Simulation summary

Q: What does DFT-r2SCAN give for copper in place of an ruthenium atom in amorphous Ru70Ta30 (mean over sites) (remark: a learned potential made the glass)?
A: The q_Bader(Cu) is -0.24 e, the volume of the Bader basin of Cu is 11.8 Å³, the magnetic moment on Cu is 0.0 μB and the separation of the copper atom from its closest neighbor is 2.50 Å.

Q: What does DFT-r2SCAN give for copper diffusing by the vacancy mechanism in AlNi (space group Pm-3m, #221) (on Al's site, paired with a vacancy of Al)?
A: The QTAIM charge of Cu in the ground-state configuration is -0.21 e, the magnetic moment of Cu in the lowest-energy state is 0.0 μB, the ΔV_rel (ground state) is -8.7 Å³, the shortest Cu-Ni distance in the lowest-energy state is 2.51 Å and the shortest Cu-Al distance in the lowest-energy state is 2.69 Å.

Task: estimate the r2SCAN on r2SCAN+rVV10 geometries result for a surface Cu atom (bonded to 9 Cu, and to N of the adsorbate; 0.1 Å above the adsorbate-free surface's top heavy atom; one of 2 alike) beside intact adsorbed N2H4 on Cu(111) (clean surface) (coverage 1.14 per nm²).
Answer: ground-state Bader charge of Cu 0.13 e and final-state partial charge on Cu from Bader analysis, including the charge of the core hole 0.64 e

Q: What does DFT-r2SCAN give for copper at the tantalum position (CuTa) in TaN (space group P-6m2, #187)?
A: The Cu Bader charge is 0.48 e, the magnetic moment on the Cu atom is 0.0 μB, the relaxation volume is -1.8 Å³, the d_min(Cu-N) is 2.32 Å and the d_min(Cu-Ta) is 2.81 Å.

Q: What does DFT-r2SCAN give for copper in place of an zirconium atom in amorphous Ru50Zr50 (mean over sites) (remark: a learned potential made the glass)?
A: The q_Bader(Cu) is -0.28 e, the volume of the Bader basin of Cu is 14.9 Å³, the magnetic moment on Cu is 0.0 μB and the separation of the copper atom from its closest neighbor is 2.70 Å.

Q: What does DFT-r2SCAN give for copper diffusing by the vacancy mechanism in ZrC (space group Fm-3m, #225) (on Zr's site, paired with a vacancy of Zr)?
A: The QTAIM charge of Cu in the ground-state configuration is 0.34 e, the magnetic moment of Cu in the lowest-energy state is 0.0 μB, the ΔV_rel (ground state) is -6.2 Å³ and the shortest Cu-C distance in the lowest-energy state is 2.13 Å.

Task: estimate the DFT-r2SCAN result for copper interstitial in amorphous HfSiO4 (charge +1, mean over cells' lowest sites) (remark: a learned potential made the glass).
Answer: q_Bader(Cu) 0.74 e and spin moment of the whole cell (N↑ − N↓) 0 μB

Q: What does DFT-r2SCAN give for copper interstitial in amorphous GeSe2 (charge +1, mean over cells) (remark: a learned potential made the glass; the guest binds to a flaw of the glass in some cells)?
A: The QTAIM charge of Cu at the start of migration is 0.38 e, the total spin magnetic moment at the initial NEB endpoint is 0 μB, the nearest-neighbor distance of Cu in the initial state of migration is 2.34 Å and the strain energy of the glass in the initial state of migration is 0.25 eV.